Simulation summary

4H-SiC, P63mc configuration 2 prior to optimization | DFT-LDA (remark: doubtful: it includes the strain energy of another functional's geometry) | energy relative to the P3m1 structure: -777.6 meV/atom
NaCl-type ZnS | revPBE | energy relative to the P3m1 structure: 238.8 meV/atom